Computed values

| compound | symmetry | method | lowest polar phonon frequency [1/cm] |
|---|---|---|---|
| Na2CuZrO4 | C2/m | derived from displacements and Berry phases for the dielectric response (r²SCAN+U) | 131 |
| orthorhombic LaO(O2) | Cmcm | derived from displacements and Berry phases for the dielectric response (r²SCAN+rVV10) | 127 |
| rhombohedral Ba3NiO4 | R-3 | derived from displacements and Berry phases for the dielectric response (r²SCAN+U) | 69 |
| tetragonal Ra2BaNiO4 | P4/nmm | derived from displacements and Berry phases for the dielectric response (r²SCAN+U) | 31 |
| orthorhombic Cu2AlO3 | Pmmn | derived from displacements and Berry phases for the dielectric response (r²SCAN+U+rVV10) | 120 |
| monoclinic WSi2O6 | C2/c | derived from displacements and Berry phases for the dielectric response (r²SCAN+U) | 102 |
| orthorhombic PbCu2O3 | Pmmn | derived from displacements and Berry phases for the dielectric response (r²SCAN+U+rVV10) | 74 |
| monoclinic Na10Cu5Ti4SnO20 | C2/m | derived from displacements and Berry phases for the dielectric response (r²SCAN+U) | 133 |
| tetragonal Ca2MnO4 (dicalcium manganate) | I4_1/acd | derived from displacements and Berry phases for the dielectric response (r²SCAN+U) | 131 |
| orthorhombic MnTi2O6 | Pnnm | derived from displacements and Berry phases for the dielectric response (r²SCAN) | 121 |
| orthorhombic Ba2CuF6 | Cmce | derived from displacements and Berry phases for the dielectric response (r²SCAN+U+rVV10) | 75 |
| triclinic Cr2Ti3GeO11 | P-1 | derived from displacements and Berry phases for the dielectric response (r²SCAN+U) | 129 |
| Mn6Ti5Ge7O30 | P-1 | derived from displacements and Berry phases for the dielectric response (r²SCAN+U) | 101 |
| orthorhombic NiTi2O5 | Cmcm | derived from displacements and Berry phases for the dielectric response (r²SCAN+U) | 184 |
| monoclinic NiV2O6 (nickel metavanadate) | C2/m | derived from displacements and Berry phases for the dielectric response (r²SCAN+U) | 137 |
| triclinic Cu5O2(PO4)2 | P-1 | derived from displacements and Berry phases for the dielectric response (r²SCAN+U) | 85 |